DFT results

optB88-vdW//rev-vdW-DF2 gives AlF adlayer on the Rh(100) surface (1.16 nm² cell) (remark: not checked against measurements) a mean energy of adsorption per adsorbed species at 12.0 nm⁻² (more negative = stronger binding, zero = unbound) of -3.61 eV and a mean energy of adsorption per adsorbed species at 13.8 nm⁻² (more negative = stronger binding, zero = unbound) of -3.47 eV.